Mo<sub>2</sub>W<sub>3</sub>Ta<sub>3</sub> [Immm, no. 71] | HSE (remark: doubtful: it includes the strain energy of another functional's geometry) | formation energy per atom: -0.1 eV atom⁻¹
RhWTi<sub>2</sub> [P4/mmm, no. 123] | LDA (remark: doubtful: it includes the strain energy of another functional's geometry) | formation energy per atom: -0.5 eV atom⁻¹
Al<sub>3</sub>ScSe<sub>4</sub>Te<sub>2</sub> [C2, no. 5] | rVV10 (remark: doubtful: it includes the strain energy of another functional's geometry) | formation energy per atom: -0.7 eV atom⁻¹
BeZn3Te4 [P-43m] | GGA-PBEsol | formation energy per atom: -0.4 eV atom⁻¹
VZr<sub>2</sub>Hf<sub>2</sub>Se<sub>10</sub> [C2/m, no. 12], two-dimensional (2D) nanosheet, layer count 1 | rVV10 | formation energy per atom: -1.0 eV atom⁻¹
Ni<sub>3</sub>V<sub>2</sub> [Cmcm, no. 63] | HSE (remark: doubtful: it includes the strain energy of another functional's geometry) | formation energy per atom: -0.2 eV atom⁻¹
SnRhIrLaP [P4/nmm, no. 129] | HSE (remark: doubtful: it includes the strain energy of another functional's geometry) | formation energy per atom: -1.1 eV atom⁻¹
V2Ru2Ga [Cmcm] | GGA-PBEsol | formation energy per atom: -0.4 eV atom⁻¹
ordered Sn<sub>0.75</sub>Si<sub>0.25</sub>Se<sub>2</sub> [C222, no. 21] | SCAN+rVV10 (remark: doubtful: it includes the strain energy of another functional's geometry) | formation energy per atom: -0.1 eV atom⁻¹
Sn<sub>2</sub>GeS<sub>2</sub>Se<sub>4</sub> [C2/m, no. 12] | PET-OMat-S+D3(BJ) (machine-learned potential) | formation energy per atom: -0.4 eV atom⁻¹
Lu<sub>2</sub>YLaO<sub>6</sub> [Pmn2<sub>1</sub>, no. 31] | WC (remark: doubtful: it includes the strain energy of another functional's geometry) | formation energy per atom: -3.7 eV atom⁻¹
CuNiBa<sub>6</sub> [P-31c, no. 163] | SevenNet-l3i5 (machine-learned potential) | formation energy per atom: 0.0 eV atom⁻¹
ordered Ga<sub>0.375</sub>Al<sub>0.625</sub>P<sub>0.125</sub>As<sub>0.875</sub> [Pm, no. 6] | r²SCAN | formation energy per atom: -0.6 eV atom⁻¹
GaIn<sub>5</sub>NP<sub>4</sub>As [R3, no. 146] | r²SCAN | formation energy per atom: -0.3 eV atom⁻¹
ZnCaP [C2/m, no. 12] | PET-OMAD-S (machine-learned potential) | formation energy per atom: -0.8 eV atom⁻¹
Cs2Ag2CrTe4 [C2/m] | HSE | formation energy per atom: -0.6 eV atom⁻¹